Formula; Space group; System; Theory; Remark; Result
AlCuSTe; P1; -; GGA-PBEsol; doubtful: it relaxed to a cell whose proportions differ from the given one's by over 8%; relative energy vs. I212121 ordering 38.37 meV per atom
AsPPo₃; P2/c; (100)-plane biaxial strain: +0.75%; r²SCAN+D3(BJ); -; "length of lattice vector a 10.09 angstrom; lattice constant b 8.268 angstrom; c-axis length 7.138 angstrom; crystal density 8.176 g/cm³; average nearest-neighbor distance 2.789 angstrom; shortest center-to-vertex distance in the P coordination polyhedron 2.704 angstrom"